DFT results

crystal  symmetry  theory  adsorption energy of N by RPBE [eV]
(112̄1) InMgGd surface  P6̄2m, no. 189  RPBE  -1.55